Computed values

HSE06 predicts that silicon at the arsenic position (site 1 of 3) in monoclinic Al₇P₄As₃ (space group Cm, #8) (1 out of 6) has a computed maximum gap around the Fermi energy of 1.399 eV and a computed E_gap (HOMO-LUMO) of 0.000 eV.